We ran PBEsol on CdPtMg2Sr [I4mm] and found that its computed band gap is 0.00 eV.

We ran HSE06 on InAuTe4 [C2/m] ((001) plane strained biaxially by +3%) (remark: doubtful: the cell's symmetry or starting geometry may have kept it from a lower structure; without LO-TO splitting) and found that its highest Γ-point phonon frequency is 137 cm^-1.

We ran WC on InCd2KSe4 [I-42m] (remark: doubtful: it relaxed to a cell whose proportions differ from the given one's by over 8%) and found that its lowest Γ-point phonon frequency excluding acoustic modes (imaginary reported as negative) is 33.58 cm^-1.

When AuAg2RbS2 [C2/m] ((010) plane strained biaxially by +1.6%) is calculated with PBEsol, the lowest Γ-point phonon frequency excluding acoustic modes (imaginary reported as negative) is 41.55 cm^-1, the relative permittivity εr (electronic contribution, averaged over directions) is 5.468 and the polarization-averaged long-wavelength refractive index is 2.338.

We ran PBEsol on ordered BaS0.2Se0.8 [Immm] and found that its static dielectric constant is 14.2.

We ran PBEsol on Ag3ZrF7 [Cm] and found that its lowest Γ-point phonon frequency excluding acoustic modes (imaginary reported as negative) is 32.98 cm^-1, its relative permittivity εr (electronic contribution, averaged over directions) is 3.284 and its polarization-averaged long-wavelength refractive index is 1.812.

When NaLiH4O2BrI [Pm] is calculated with r2SCAN, the computed band gap is 4.40 eV.

We ran r2SCAN on GaCs2Cl5 [I4mm] and found that its atomic volume is 34.7 Å³ per atom.

We ran LDA on Ba2TaNO3 [Cmcm] (remark: doubtful) and found that its average electron effective mass is 0.27 mₑ.

We ran MS1 on AlPd2ScSr [I-4m2] and found that its atomic volume is 22.0 Å³ per atom.

When In4BSb5 [Imm2] is calculated with r2SCAN (remark: without LO-TO splitting), the highest Γ-point phonon frequency is 523 cm^-1.

When MgZnGa [F-43m] is calculated with r2SCAN, the density of electronic states g(E) within roughly 0.2 eV on either side of the Fermi level is 0.317 states/eV per atom, the average Fermi velocity is 10.65 10⁵ m/s, the directionally averaged bare plasma frequency is 7.428 eV and the directionally averaged resistivity–mean free path product is 10.35 10⁻¹⁶ Ω m².

When barium selenide [P6_3/mmc] is calculated with PBEsol, the lowest Γ-point phonon frequency excluding acoustic modes (imaginary reported as negative) is 76.94 cm^-1, the average lattice thermal conductivity at room temperature is 4.745 W m-1 K-1, the lattice thermal conductivity perpendicular to the c axis at room temperature is 4.333 W m-1 K-1, the c-axis lattice thermal conductivity at room temperature is 5.567 W m-1 K-1 and the direction-averaged lattice contribution to the thermal conductivity at room temperature with every element isotopically pure is 4.838 W m-1 K-1.

We ran MACE-MPA-0 (machine-learned potential) on Pt2P3N [P21] and found that its lowest Γ-point phonon frequency excluding acoustic modes (imaginary reported as negative) is 91.64 cm^-1.

We ran MS1 on PtIrCaSi2 [I-4m2] and found that its atomic volume is 16.6 Å³ per atom.

We ran PBEsol on TaTiC2 [Pmmn] and found that its B0 is 303 GPa.